First-principles data

Q: What does PET-MAD give for the (210) face of MgPd₂ in Pnma?
A: The adsorption energy of whole CH4 by a learned potential, which relaxed the structures is -0.16 eV and the energy of CH4's fragments side by side by a learned potential, which relaxed the structures is 0.21 eV.

Q: What does PET-MAD give for the (11-21) surface of LaIrIn in P-62m?
A: The adsorption energy of whole CH4 by a learned potential, which relaxed the structures is -0.34 eV and the energy of CH4's fragments side by side by a learned potential, which relaxed the structures is -0.13 eV.

Q: What does PET-MAD give for the (11-1) surface of IrSi2 in C2/m?
A: The adsorption energy of whole CH4 by a learned potential, which relaxed the structures is -0.09 eV.